Simulation summary

## tetragonal TaRh2Pt (P4/mmm, No. 123)
r2SCAN results
bare conduction-electron plasma energy E_p: 4.71 eV
minimum Drude plasma frequency over polarization directions: 4.55 eV
opaque-surface solar absorptance α_sol: 41 %
visible light transmission (VLT) through a 10 nm film: 10 %
width of the energy range where the principal components of Re ε differ in sign: 0.00 eV
⟨ε_2^inter⟩ (800–2500 nm): 29

## double perovskite Sr2MgReO6
r2SCAN results
bare conduction-electron plasma energy E_p: 1.76 eV
lowest plasmon energy ħω_pl: 1.00 eV
transparency window width above the plasmon energy: 2.10 eV
opaque-surface solar absorptance α_sol: 80 %
visible light transmission (VLT) through a 10 nm film: 95 %
width of the energy range where the principal components of Re ε differ in sign: 0.00 eV

## trigonal HfTiSbAs (P-3m1, No. 164)
r2SCAN results
bare conduction-electron plasma energy E_p: 2.35 eV
minimum Drude plasma frequency over polarization directions: 1.94 eV
lowest plasmon energy ħω_pl: 18.32 eV
opaque-surface solar absorptance α_sol: 48 %
visible light transmission (VLT) through a 10 nm film: 27 %
width of the energy range where the principal components of Re ε differ in sign: 0.00 eV

## Hf6RhAs2 (P-62m)
r2SCAN results
bare conduction-electron plasma energy E_p: 3.67 eV
minimum Drude plasma frequency over polarization directions: 2.20 eV
lowest plasmon energy ħω_pl: 18.75 eV
−ε_1/ε_2 at 633 nm: 0.08
opaque-surface solar absorptance α_sol: 44 %
visible light transmission (VLT) through a 10 nm film: 22 %